DFT results

When B2S2Te in No. 109 is calculated with PET-OMat-S (machine-learned potential), the second-order elastic constant C44 is 50.73 GPa, the Voigt-Reuss-Hill Poisson ratio ν_VRH is 0.200, the polycrystalline longitudinal sound velocity is 5.970 km/s, the transverse sound velocity v_t of the polycrystalline aggregate is 3.657 km/s and the Debye temperature from elastic constants is 466.9 K.
We ran PBE on SiSn in No. 187 (remark: doubtful) and found that its second-order elastic constant C44 is 27.20 GPa, its Voigt-Reuss-Hill Poisson ratio ν_VRH is 0.232, its calculated Vickers hardness (empirical relation) is 5.438 GPa, its polycrystalline longitudinal sound velocity is 4.857 km/s, its transverse sound velocity v_t of the polycrystalline aggregate is 2.869 km/s and its Debye temperature from elastic constants is 312.2 K.
When WMoCo6 in No. 123 is calculated with PET-OMat-S (machine-learned potential), the second-order elastic constant C44 is 159.6 GPa, the Voigt-Reuss-Hill Poisson ratio ν_VRH is 0.285, the polycrystalline longitudinal sound velocity is 6.013 km/s, the transverse sound velocity v_t of the polycrystalline aggregate is 3.295 km/s and the Debye temperature from elastic constants is 484.2 K.
When Y4Ga3AlN8 in No. 156 is calculated with PET-OMat-S (machine-learned potential), the second-order elastic constant C44 is 28.83 GPa, the Voigt-Reuss-Hill Poisson ratio ν_VRH is 0.342, the polycrystalline longitudinal sound velocity is 6.078 km/s, the transverse sound velocity v_t of the polycrystalline aggregate is 2.982 km/s and the Debye temperature from elastic constants is 405.6 K.
We ran PET-OMat-S (machine-learned potential) on Fe5Ni in No. 187 and found that its second-order elastic constant C44 is 99.72 GPa, its Voigt-Reuss-Hill Poisson ratio ν_VRH is 0.158, its polycrystalline longitudinal sound velocity is 5.652 km/s, its transverse sound velocity v_t of the polycrystalline aggregate is 3.601 km/s and its Debye temperature from elastic constants is 539.6 K.
When antifluorite diiridium phosphide is calculated with r²SCAN, the second-order elastic constant C44 is 52.10 GPa, the Voigt-Reuss-Hill Poisson ratio ν_VRH is 0.346, the polycrystalline longitudinal sound velocity is 5.242 km/s, the transverse sound velocity v_t of the polycrystalline aggregate is 2.542 km/s and the Debye temperature from elastic constants is 350.4 K.
When Ga2PAs in No. 156 is calculated with GFN1-xTB (tight binding), the second-order elastic constant C44 is 27.88 GPa, the Voigt-Reuss-Hill Poisson ratio ν_VRH is 0.271, the calculated Vickers hardness (empirical relation) is 5.155 GPa, the polycrystalline longitudinal sound velocity is 4.974 km/s, the transverse sound velocity v_t of the polycrystalline aggregate is 2.788 km/s and the Debye temperature from elastic constants is 323.9 K.
We ran PET-OMat-S (machine-learned potential) on Zn2AsBr in No. 156 and found that its second-order elastic constant C44 is 2.21 GPa and its Voigt-Reuss-Hill Poisson ratio ν_VRH is 0.310.